Simulation summary

compound  space group  case  theory  remark  result  expt.
orthorhombic indium orthotantalate (InTaO4)  Pnc2  Ga_In, 1 in 4  hybrid DFT (HSE06)  -  theoretical widest gap near the Fermi level 5.163 eV; theoretical gap between filled and empty levels 5.163 eV  -
tetragonal LaSc2Ga2  I4/mmm  V_La^0, 25-atom cell  DFT (r2SCAN)  -  density of states within about 0.4 eV of the Fermi level 0.989 states/eV per atom  -
hexagonal Zr4InGeN2  P-6m2  V_In^0, 32-atom cell, from the pure elements  DFT (r2SCAN)  doubtful  formation energy 2.7 eV  -
orthorhombic plumbic oxide (PbO2)  Pnma  -  DFT (r2SCAN)  -  formation energy -0.9 eV/atom  PbO2 (P42/mnm): formation enthalpy -66.3 kcal/mol (298 K)
(11-20) rhombohedral Zn3Al surface  R-3m  8.4 Å film  DFT (PBEsol)  -  surface energy 0.9 J/m2  -
orthorhombic Mo2Ir5Pt  Amm2  -  revTPSS  doubtful: it includes the strain energy of another functional's geometry  formation energy -0.3 eV/atom  -
Pd4Te  Fdd2  (010) surface, 6.6 Å film  DFT (r2SCAN)  doubtful: it includes the strain energy of another functional's geometry  surface energy 1.0 J/m2  -
(0 0 1) monoclinic Fe2Pt2Ni5 surface  C2/m  12.5 Å film  DFT (r2SCAN)  -  surface energy 1.7 J/m2  -
(11-20) trigonal PdAuSnSb surface  P3m1  4.2 Å film  hybrid DFT (HSE06)  -  density of states within about 0.2 eV of the Fermi level 0.404 states/eV per atom  -
orthorhombic iron monoboride (FeB)  Cmcm  Ni_Fe, 1 in 12  DFT-LDA  doubtful: it includes the strain energy of another functional's geometry  substitution energy 0.4 eV  -
trirutile nickel tantalate  -  vanadium at the tantalum position, 1 in 8  r²SCAN+rVV10  -  substitution energy 2.5 eV  -
rhombohedral Sr3Bi2S4Te2  R-3m  Ba_Sr (site 2 of 2), 1 in 9  r²SCAN+D3(BJ)  -  lattice constant a 4.276 Å; lattice constant c 61.98 Å; mean distance from the doped site to its 6 nearest neighbours 3.105 Å; change in volume per atom 1.063 %  -